DFT results

With r2SCAN+rVV10, we obtain for monoclinic Ge<sub>2</sub>PoO<sub>6</sub> (space group C2/c, monoclinic) (spin polarization neglected) an energy of formation of -1.6 eV/atom.
With vdW-DF-cx, we obtain for rock-salt CuI an energy of formation of 0.1 eV/atom. Measurements on CuI (F-43m) find a formation enthalpy of -69.04 kJ/mol, or -0.35776 eV/atom (298 K).